formula	symmetry	case	method	number of unpaired spins in charge state +1	number of unpaired spins in charge state -1	number of unpaired spins in charge state -3	number of unpaired spins in charge state -4
PtIn6Ge2O9	Fm-3m, #225	Pt_Ge	r2SCAN with HSE06 band edges	1	1	1	0.00